First-principles data

compound	system	theory	result
zirconium ditelluride	sheet, -1.5% in-plane biaxial strain	PBEsol	work function 4.93 eV
cubic perovskite LaAlO3	+2% uniaxial deformation along [110]	r2SCAN	conduction-band effective mass 0.55 m_e